Simulation summary

At the r²SCAN+rVV10 level, the monoclinic Mg2Cd2Te3Se (010) surface (space group Cm, no. 8) shows an ionisation energy of 5.84 eV.
At the HSE06 hybrid DFT level, Sr3Ga3Ge2NbO14 (space group P321) shows a formation energy of -2.43 eV atom⁻¹.
According to r2SCAN meta-GGA, orthorhombic Sr3Hg3Sn2 (space group Cmcm, no. 63) has a rigidity modulus of 24 GPa and a Young's modulus of 60 GPa.
At the r2SCAN meta-GGA level, the orthorhombic InO (001) surface (space group Pbca, no. 61) shows an ionisation energy of 5.82 eV.